PET-OMat-S (machine-learned potential) predicts that Ni1 Ta1 (No. 129) has a lowest optical-branch frequency at the BZ center (negative for an imaginary mode) of 136.1 cm^-1.
DFT-PBEsol gives C4 Nb2 V1 W1 (No. 156) a lowest optical-branch frequency at the BZ center (negative for an imaginary mode) of 79.28 cm^-1, a phonon resistivity ρ$_{ph}$ perpendicular to c at room temperature of 43.22 μΩ·cm, a c-axis electron-phonon resistivity at room temperature of 144.1 μΩ·cm, a λ$_{e}$-ph of 1.055 and an electronic mean free path ℓ at room temperature of 1.827 nm.
DFT-PBEsol gives Al1 Nb2 Ru3 (No. 65) a lowest optical-branch frequency at the BZ center (negative for an imaginary mode) of 103.6 cm^-1.
DFT-PBEsol predicts that C1 N3 Zr4 (No. 166) (strained +3% in shear between [0001] and [1-100]) has a lowest optical-branch frequency at the BZ center (negative for an imaginary mode) of 120.2 cm^-1.
DFT-PBEsol gives ordered Cd$_{0.25}$Mg$_{0.75}$Te (No. 160) a lowest optical-branch frequency at the BZ center (negative for an imaginary mode) of 25.24 cm^-1, a relative permittivity ε$_{r}$ (electronic contribution, averaged over directions) of 6.272, a long-wavelength refractive index n$_{∞}$ averaged over polarisation directions of 2.504 and an optical birefringence (extraordinary minus ordinary) of -0.032.
r2SCAN+D3(BJ) gives Hf1 Pt3 S8 (No. 164) ((0001) in-plane biaxial strain of +3%, no out-of-plane cell relaxation) a lowest optical-branch frequency at the BZ center (negative for an imaginary mode) of 17.02 cm^-1.
MACE-MPA-0 (machine-learned potential) predicts that K2NbRuO6 (Fm-3m) has a lowest optical-branch frequency at the BZ center (negative for an imaginary mode) of 151.6 cm^-1.
PET-OMat-S (machine-learned potential) gives Bi3 Fe2 Pd2 Sb1 Zr4 (No. 5) a lowest optical-branch frequency at the BZ center (negative for an imaginary mode) of 77.85 cm^-1.
DFT-PBEsol predicts that Ca1 Se4 Zn3 (No. 6) has a lowest optical-branch frequency at the BZ center (negative for an imaginary mode) of 23.82 cm^-1.
DFT-PBEsol gives In1 La1 Mg1 Sc1 (No. 216) a lowest optical-branch frequency at the BZ center (negative for an imaginary mode) of 123.2 cm^-1, a λ$_{e}$-ph of 0.275 and an electronic mean free path ℓ at room temperature of 3.938 nm.
MACE-MPA-0 (machine-learned potential) gives ordered W$_{0.5}$Mo$_{0.5}$O$_{3}$ (No. 160) a lowest optical-branch frequency at the BZ center (negative for an imaginary mode) of 19.30 cm^-1.
PET-OMAD-S (machine-learned potential) gives Al2 C2 Nb3 Zr1 (No. 156) a lowest optical-branch frequency at the BZ center (negative for an imaginary mode) of 76.61 cm^-1.
DFT (r2SCAN) gives La2 O4 Se1 Te1 Y2 (No. 38) ((001)-plane biaxial strain: -2%) a lowest optical-branch frequency at the BZ center (negative for an imaginary mode) of 71.02 cm^-1, a relative permittivity ε$_{r}$ (electronic contribution, averaged over directions) of 5.948 and a long-wavelength refractive index n$_{∞}$ averaged over polarisation directions of 2.439.
DFT (r2SCAN) gives Nb1 Ta1 V3 (No. 8) (P = 6 GPa) a lowest optical-branch frequency at the BZ center (negative for an imaginary mode) of 134.7 cm^-1.
r2SCAN+D3(BJ) gives S3 Si1 Zn1 (No. 148) a lowest optical-branch frequency at the BZ center (negative for an imaginary mode) of 55.12 cm^-1.
MACE-MPA-0 (machine-learned potential) predicts that La1 Ni1 P1 (No. 109) (in the LaNiAs lattice) has a lowest optical-branch frequency at the BZ center (negative for an imaginary mode) of 71.03 cm^-1.
hybrid DFT (HSE06) predicts that KZn2BO3Cl2 (R32) (+1.5% biaxial strain in the (0001) plane) has a lowest optical-branch frequency at the BZ center (negative for an imaginary mode) of 48.18 cm^-1.
rVV10 predicts that I6 Li2 Ti1 (No. 148) has a lowest optical-branch frequency at the BZ center (negative for an imaginary mode) of 49.54 cm^-1.
DFT-PBEsol gives Al1 La1 S1 Se1 (No. 6) ((001)-plane biaxial strain: +0.8%) a lowest optical-branch frequency at the BZ center (negative for an imaginary mode) of 113.3 cm^-1.
DFT (r2SCAN) predicts that La2PtTe (R-3m) has a lowest optical-branch frequency at the BZ center (negative for an imaginary mode) of 68.56 cm^-1.
r2SCAN+D3(BJ) gives BaHOBr (P63mc) a lowest optical-branch frequency at the BZ center (negative for an imaginary mode) of 24.52 cm^-1, a relative permittivity ε$_{r}$ (electronic contribution, averaged over directions) of 2.869, a long-wavelength refractive index n$_{∞}$ averaged over polarisation directions of 1.694 and an optical birefringence (extraordinary minus ordinary) of 0.003.
DFT (LDA) gives tin selenide (No. 156) ((0001)-plane biaxial strain: +2.4%) (remark: doubtful: it relaxed to a cell whose proportions differ from the given one's by over 8%) a lowest optical-branch frequency at the BZ center (negative for an imaginary mode) of 129.0 cm^-1.
PET-OMat-S+D3(BJ) (machine-learned potential) gives AgZn2InSe4 (I-42m) (-4.5% biaxial strain in the (001) plane) a lowest optical-branch frequency at the BZ center (negative for an imaginary mode) of 33.60 cm^-1.
DFT (r2SCAN) predicts that Ba2 Cu1 O3 (No. 71) ((001)-plane biaxial strain: -1.5%) has a lowest optical-branch frequency at the BZ center (negative for an imaginary mode) of 89.59 cm^-1.
PET-OMAD-S (machine-learned potential) predicts that Hg1 Te3 Zn2 (No. 156) has a lowest optical-branch frequency at the BZ center (negative for an imaginary mode) of 22.91 cm^-1.
DFT-PBEsol predicts that CaRhGeSi2 (I4mm) has a lowest optical-branch frequency at the BZ center (negative for an imaginary mode) of 114.9 cm^-1, a phonon resistivity ρ$_{ph}$ perpendicular to c at room temperature of 37.77 μΩ·cm, a c-axis electron-phonon resistivity at room temperature of 32.53 μΩ·cm, a λ$_{e}$-ph of 0.597 and an electronic mean free path ℓ at room temperature of 5.106 nm.
DFT-PBEsol predicts that Hg5S3Te2 (I-4m2) has a lowest optical-branch frequency at the BZ center (negative for an imaginary mode) of 10.62 cm^-1, an average lattice thermal conductivity at room temperature of 0.580 W/(m·K), a κ$_{L}$ (⊥ c, 300 K) of 0.618 W/(m·K) and an isotopically pure lattice thermal conductivity κ$_{pure}$ at room temperature, averaged over x, y and z of 0.581 W/(m·K).
PET-MAD-S 1.6 (machine-learned potential) predicts that C2 Nb3 P2 Ti1 (No. 156) has a lowest optical-branch frequency at the BZ center (negative for an imaginary mode) of 118.1 cm^-1.
DFT-PBEsol gives La1 Mg1 Ni2 P2 (No. 164) ((11-20)-plane biaxial strain: -0.5%) a lowest optical-branch frequency at the BZ center (negative for an imaginary mode) of 120.5 cm^-1.
DFT (r2SCAN) gives ZnAu3 (Pm-3m) a lowest optical-branch frequency at the BZ center (negative for an imaginary mode) of 60.12 cm^-1.
rVV10 gives tin ditelluride (No. 14) a lowest optical-branch frequency at the BZ center (negative for an imaginary mode) of 22.93 cm^-1.
DFT-PBEsol predicts that A15 V$_{3}$Pb (No. 223) has a lowest optical-branch frequency at the BZ center (negative for an imaginary mode) of 66.35 cm^-1.